W2PdPt5 (C222) by DFT (r2SCAN) → energy of formation -0.2 eV per atom
Th4CuAg3As4O4 (#121) by MACE-MPA-0 (machine-learned potential) → energy of formation -1.9 eV per atom
NaCl-type ruthenium monohydride by SevenNet-0 (machine-learned potential) → energy of formation 0.3 eV per atom
ordered Sr3Al0.5In0.5O (#225) by SevenNet-l3i5 (machine-learned potential) → energy of formation -1.3 eV per atom
HfTi2Fe3Ir3Ga3 (#44) by MACE-MPA-0 (machine-learned potential) → energy of formation -0.6 eV per atom
ullmannite-type IrBiSe by DFT (r2SCAN) → energy of formation -0.3 eV per atom
modified spinel zinc silicate by BLYP (remark: doubtful: it includes the strain energy of another functional's geometry) → energy of formation -2.0 eV per atom [lab value: Zn2SiO4 (R-3): formation enthalpy = -1636.7 kJ/mol (298 K)]
CrMn2Ni (#225) by DFT (PBEsol) (remark: doubtful) → energy of formation 0.1 eV per atom
ordered Ga0.4Al0.6P0.2As0.8 (#44) by PET-MAD-S 1.6 (machine-learned potential) → energy of formation -0.6 eV per atom
Mg2PtSn (#194) by DFT-LDA (remark: doubtful: it includes the strain energy of another functional's geometry) → energy of formation -0.6 eV per atom
ZrNiCu4 (#216) by PET-OMat-S (machine-learned potential) → energy of formation -0.1 eV per atom
Cs2SrSn2Se4 (#12) by DFT (PBEsol) → energy of formation -1.1 eV per atom
ZnSnPBi (#9) by hybrid DFT (HSE06) → energy of formation -0.1 eV per atom
VWGe4 (#123) by DFT (r2SCAN) → energy of formation 0.0 eV per atom
ordered In0.75Ga0.25Sb0.25As0.75 (#6) by DFT (PBEsol) → energy of formation -0.1 eV per atom
Ba4CuAu2 (#12) by MS-PBEl (remark: doubtful: it includes the strain energy of another functional's geometry) → energy of formation -0.4 eV per atom
Sr2HgAsSb (#36) by hybrid DFT (HSE06) → energy of formation -1.0 eV per atom
GdBiO3 (#8) by GAM (remark: doubtful: it includes the strain energy of another functional's geometry) → energy of formation -2.0 eV per atom
BaZn2SiGeO7 (P21/m) by DFT-LDA (remark: doubtful: it includes the strain energy of another functional's geometry) → energy of formation -2.4 eV per atom
ordered Cd0.5Hg0.25Mg0.125Zn0.125Te (#1) by PET-OMat-S+D3(BJ) (machine-learned potential) → energy of formation -0.3 eV per atom
Ca4Al2N (#141) by DFT-LDA (remark: doubtful: it includes the strain energy of another functional's geometry) → energy of formation -0.6 eV per atom
HfTi2MoN4 (#10) by DFT (PBEsol) → energy of formation -1.5 eV per atom
PoHgSe2 (C2/m), sheet, 1 layer by rVV10 → energy of formation 0.1 eV per atom
La4RuZn2 (#12) by rev-vdW-DF2 (remark: doubtful: it includes the strain energy of another functional's geometry) → energy of formation -0.3 eV per atom